With DFT (r2SCAN), we obtain for Ca3Co2H12 [P-3m1] a calculated band gap of 2.65 eV.

With DFT (r2SCAN), we obtain for AuBaY [P4/nmm, #129] a unscreened plasma energy of free electrons of 2.90 eV, a least unscreened plasma energy over polarisations of 2.79 eV, a lowest plasmon of 5.81 eV, a plasmonic quality −ε1/ε2 at 633 nm of 0.29, a sunlight absorbed by an opaque piece of 48 % and a daylight through a 10 nm film of 37 %.

With DFT (r2SCAN), we obtain for Pb2Y2O7 [Fd-3m] a mean Bader charge (Pb) of 2.14 e, a mean Bader charge (Y) of 2.29 e and a mean Bader charge (O) of -1.27 e.

Calculations on NiThI [C2/m] with r2SCAN+rVV10 yield a wavelength (dip in reflectance) of 720 nm and a reflectance (dip in reflectance) of 29 %.

With hybrid DFT (HSE06), we obtain for Bi2S3 [C2/m, #12] a calculated band gap of 1.78 eV. Measurements on Bi2S3 (phase not stated) find a band gap of 1.3 eV (direct, approximate).

With DFT (r2SCAN), we obtain for KGd(SO4)2·H2O [P21/c] an other spins edge below the valence band top of 0.01 eV and an other spins edge above the conduction band bottom of 1.46 eV.

Calculations on zinc-blende GeSi with DFT (r2SCAN) yield a gap slope with pressure of -17.9 meV/GPa, a calculated gap slope with log volume of 1.51 eV, a calculated least direct gap slope with log volume of -11.0 eV and a hydrostatic bulk modulus of 84.4 GPa.

With r2SCAN+U+rVV10, we obtain for Cl9Cr2In3Na [C2/m, #12] an electron mass (at 9° from [10−1]) of 0.48 m_e, an electron mass (along b) of 1.6 m_e and an electron mass (at 26° from the normal to the ab plane) of 1.9 m_e.

With DFT (r2SCAN), we obtain for AsBa2Pt4Sn3 [P-4m2, #115] a states at the Fermi level of 0.50 per eV per atom.

Calculations on Al2Ga2La [I4/mmm, #139] with DFT (r2SCAN) yield a bulk modulus of 78 GPa.

Calculations on Bi3Cl7Te [P3m1, #156] with r2SCAN+rVV10 yield a mean Bader basin volume (Bi) of 22.0 Å³, a mean Bader basin volume (Te) of 42.7 Å³ and a mean Bader basin volume (Cl) of 34.2 Å³.

Calculations on La2YAs3 [I4/mmm] with r2SCAN+rVV10 yield a colour CIELAB (L*) of 64, a colour CIELAB (a*) of 3, a colour CIELAB (b*) of -2 and a colour CIELAB (C*) of 3.

With DFT (r2SCAN), we obtain for tin-119 Mössbauer spectra of CuGdSSe2Sn [Cmcm, #63] an isomer shift against CaSnO3 or SnO2 (Sn) of 4.00 mm/s, a quadrupole splitting (Sn) of 0.36 mm/s, a field gradient Vzz (Sn) of -4.35 ×10²¹ V/m² and a field gradient's asymmetry (Sn) of 0.25.

Calculations on GaHfPdRh [I-4m2, #119] with DFT (r2SCAN) yield a volume of 15.6 Å³/atom.

Calculations on Al7La3Pd2 [R-3m, #166] with DFT (r2SCAN) yield a volume of 20.5 Å³/atom.

With DFT (r2SCAN), we obtain for Fe5IrTi6 [Cmmm, #65] a net magnetic moment of 0.11 μB/atom.